Simulation summary

With RPBE on rescaled r2SCAN geometries, we obtain for the Mo-F complex (substitutional Mo and off-center substitutional F on two Ru sites) in Ru [P63/mmc] (96-site supercell) (remark: not checked against measurements; may include binding to the vacancy beside F; the interaction reaches far, so further shells and periodic images may matter; only an order of magnitude, with no vibrational entropy) a base-10 logarithm of the mass-action constant for pair formation at 100 °C (dilute solution, concentrations per host atom) of 6.0 and a base-10 logarithm of the mass-action constant for pair formation at 400 °C (dilute solution, concentrations per host atom) of 3.5.